DFT results

With rSCAN, we obtain for ordered BeSe0.25Te0.75 (P-4m2, #115) a m_e* of 0.36 mₑ.